Simulation summary

According to r²SCAN+rVV10, CuIn2AsTe2 in I-4m2 (at 300 K) has a 50% quantile of the κ_L-weighted phonon frequency distribution for a 100 nm grain size of 49 cm⁻¹ and a 90% quantile of the κ_L-weighted phonon frequency distribution for a 100 nm grain size of 93 cm⁻¹.

According to r²SCAN+rVV10, Ag₂ZnGeTe₄ in I-4, No. 82 (at 300 K) has a 50% quantile of the κ_L-weighted phonon frequency distribution for a 100 nm grain size of 32 cm⁻¹ and a 90% quantile of the κ_L-weighted phonon frequency distribution for a 100 nm grain size of 80 cm⁻¹.